[DFT-HSE06] monoclinic Ca4Sr3Ba2 (space group C2/m), (001) face, film 8.6 angstroms in thickness (remark: doubtful: it includes the strain energy of another functional's geometry): E_surf = 0.39 J/m²
[DFT-r2SCAN] orthorhombic Al5Ru6P (space group Immm), (001) face, film 18.8 angstroms in thickness: E_surf = 2.46 J/m²
[DFT-r2SCAN] Sc3Mo4 (space group I4/mmm), (001) surface, 12.6 Å film: E_surf = 0.84 J/m²
[DFT (LDA)] tetragonal NiTiZr2 (space group P4mm), (110) face, film 4.4 angstroms in thickness (remark: doubtful: it includes the strain energy of another functional's geometry): E_surf = 1.77 J/m²
[r²SCAN+SOC] Pb6S5Te (space group C2/m), (100) surface, 10.4 Å film (remark: doubtful: it includes the strain energy of another functional's geometry): E_surf = 0.34 J/m²
[r²SCAN+D4] rhombohedral In4P3As (space group R3m), (11-20) face, film 6.3 angstroms in thickness (remark: doubtful: it includes the strain energy of another functional's geometry): E_surf = 0.81 J/m²
[TM] monoclinic Hf3N4 (space group C2/m), (001) face, film 16.2 angstroms in thickness (remark: doubtful: it includes the strain energy of another functional's geometry): E_surf = 1.51 J/m²
[DFT-PBEsol] Sc4CoCu3 (space group P4/mmm), (110) surface, 8.9 Å film: E_surf = 1.43 J/m²